Calculated properties

At the r2SCAN level, Sn solute at the Σ9 (114)[1-10] STGB in fcc Ir (substituting for Ir, 0.8 solute atoms per nm²) (remark: a lower structure may exist) shows a shortest Sn-Ir contact of 2.75 Å, a Sn solute Bader net charge of 1.09 e and an additional expansion perpendicular to the boundary plane vs. the clean boundary of 0.03 Å.